Computed values

PBEsol predicts that MoHf2C3 (space group P-3m1) has a c33 of 529.0 GPa, a c44 of 228.8 GPa, a free-carrier plasma energy averaged over all directions of 3.095 eV, a free-carrier plasma energy in the ab plane of 3.051 eV, a Drude plasma energy ħω_p along the c axis of 3.179 eV and an orientationally averaged ρλ figure of merit of 23.48 10⁻¹⁶ Ω m².

TM gives Hg2Li2PSb (space group R3m) an atomic volume of 21.4 Å^3/atom.

HSE06 predicts that Pd2ZrMg (space group P4/mmm) has a calculated energy gap of 0.00 eV.

revTPSS gives Ir5In (space group P-62m) an atomic volume of 15.0 Å^3/atom.

mBEEF gives GaIn2P3 (space group I-4m2) (biaxial ε∥ = -2.25%, (001) plane) an atomic volume of 23.3 Å^3/atom.

r2SCAN+D3(BJ) gives IrNaCs2Cl6 (space group Fm-3m) (-0.8% [110] uniaxial strain) a static relative permittivity of 5.8.

MS-PBEl gives Ta3TiSi2 (space group Fmm2) (biaxial ε∥ = +1.5%, (001) plane) a calculated energy gap of 0.00 eV.

LDA predicts that HgAl2Te4 (space group P-42m) has an atomic volume of 30.5 Å^3/atom.

r2SCAN+D3(BJ) predicts that Janus SnSSe (space group P3m1) (+1% [11-20] uniaxial strain) has a ⟨ε⊥⟩ of -0.275 %.

CHGNet 0.3.0 (machine-learned potential) predicts that Ca2Pt5AuAl4 (space group Cmmm) (-0.75% uniaxial strain along [001]) has a total energy per atom referenced to zero strain of 0.371 meV per atom and a uniaxial stress (+ tensile, − compressive) of -0.854 GPa.

HISS predicts that SrAg5 (space group F-43m) has a calculated energy gap of 0.00 eV.

r2SCAN gives AlGa2InN2As2 (space group Pm) (pressurized to 4 GPa) an average DOS within approximately ±0.2 eV of the Fermi level of 0.119 states/eV per atom.

TM gives Ru2HfP2 (space group I4/mmm) a formation energy per atom of -0.85 eV per atom.

LDA gives IrY2Si (space group Amm2) an average DOS within approximately ±0.2 eV of the Fermi level of 0.654 states/eV per atom and an average Fermi velocity of 3.160 10⁵ m/s.

PBEsol predicts that HfGeO4 (space group C2/m) has a static relative permittivity of 14.8.

PET-MAD-S 1.6+D3(BJ) (machine-learned potential) predicts that AlHg2AgTe4 (space group I-42m) (pressurized to 1.5 GPa) has an atomic volume of 31.5 Å^3/atom.